Calculated properties

CaB4O7 (Cmcm), +1.2% biaxial strain in the (001) plane / r2SCAN meta-GGA / longest B–X distance (X = first-shell neighbor) 1.668 Å / strain component in the direction normal to (001) -0.713 %
B₄CoCr₆Fe (#38), biaxial ε∥ = +0.8%, (001) plane / r2SCAN meta-GGA / longest B–X distance (X = first-shell neighbor) 2.195 Å / strain component in the direction normal to (001) -0.513 %
B₄PuRu (#65) / DFT (PBEsol) (remark: not the ground state) / longest B–X distance (X = first-shell neighbor) 1.859 Å
NaB6C (Amm2), +3% biaxial strain in the (001) plane / HSE06 hybrid DFT / longest B–X distance (X = first-shell neighbor) 1.952 Å / strain component in the direction normal to (001) -0.731 %
B₄Mn (#58), +2.25% [100] uniaxial strain / r2SCAN meta-GGA / longest B–X distance (X = first-shell neighbor) 2.156 Å / mean ε_trans -0.284 %
BCU (#63), biaxial ε∥ = +1.6%, (001) plane / r2SCAN meta-GGA / longest B–X distance (X = first-shell neighbor) 1.587 Å / strain component in the direction normal to (001) -1.300 %
BNiTa (#63), 8 GPa / r2SCAN meta-GGA / longest B–X distance (X = first-shell neighbor) 1.776 Å / volumetric change -2.732 %
As₃B₄GaPSb (#1) / HSE06 hybrid DFT / longest B–X distance (X = first-shell neighbor) 2.281 Å